DFT results

[PET-OMat-S (machine-learned potential)] SnSiGe4C2 [Pm, #6]: highest zone-center phonon frequency of the computed cell = 863.5 cm^-1
[MACE-MPA-0 (machine-learned potential)] Pb2MgN6Ge6O6 [R-3, #148]: highest zone-center phonon frequency of the computed cell = 680.1 cm^-1
[PBEsol] ordered Cs0.5K1.5In3 [I4mm, #107]: highest zone-center phonon frequency of the computed cell = 213.3 cm^-1
[SevenNet-l3i5+D3(BJ) (machine-learned potential)] LaAlSiO5 [C2/c, #15]: highest zone-center phonon frequency of the computed cell = 929.5 cm^-1
[MACE-MPA-0 (machine-learned potential)] NbCr6Sn5Ge [P-6m2]: highest zone-center phonon frequency of the computed cell = 207.7 cm^-1
[MACE-MPA-0 (machine-learned potential)] CaSnZnCdO4 [Pm, #6]: highest zone-center phonon frequency of the computed cell = 490.4 cm^-1
[MACE-MPA-0 (machine-learned potential)] Lu4Te3S3O [C2, #5]: highest zone-center phonon frequency of the computed cell = 355.3 cm^-1
[PET-OMat-S (machine-learned potential)] Ba4Ru4AsP3 [I4mm]: highest zone-center phonon frequency of the computed cell = 365.5 cm^-1, mixing enthalpy with respect to P4/nmm BaRuP and P4/nmm BaRuAs = 2.817 meV atom⁻¹
[PBEsol] PdTl2Br4Cl2 [I4/mmm]: highest zone-center phonon frequency of the computed cell = 340.1 cm^-1
[MACE-MPA-0 (machine-learned potential)] Sc2Co3Au4 [Fmmm, #69]: highest zone-center phonon frequency of the computed cell = 210.3 cm^-1
[MACE-MPA-0 (machine-learned potential)] La3ScAl4O12 [Im-3m, #229]: highest zone-center phonon frequency of the computed cell = 729.6 cm^-1
[PET-MAD-S 1.6 (machine-learned potential)] Ag8SbAsP [C2, #5]: highest zone-center phonon frequency of the computed cell = 287.7 cm^-1
[MACE-MPA-0 (machine-learned potential)] Te2SeSO8 [Cm]: highest zone-center phonon frequency of the computed cell = 843.5 cm^-1, mixing enthalpy with respect to Ima2 TeSeO4 and Ima2 TeSO4 = -1.165 meV atom⁻¹
[SevenNet-0 (machine-learned potential)] Hf3ZrCr2Mn6 [R3m, #160]: highest zone-center phonon frequency of the computed cell = 270.4 cm^-1, mixing enthalpy with respect to R-3m Zr2CrMn3 and R-3m Hf2CrMn3 = -0.477 meV atom⁻¹
[r2SCAN+D4] K5RbBr6 [Cm, #8]: highest zone-center phonon frequency of the computed cell = 149.1 cm^-1, mixing enthalpy with respect to R3m RbBr and R3m KBr = 0.588 meV atom⁻¹
[PBEsol] ZnSiCS [P3m1, #156]: highest zone-center phonon frequency of the computed cell = 699.1 cm^-1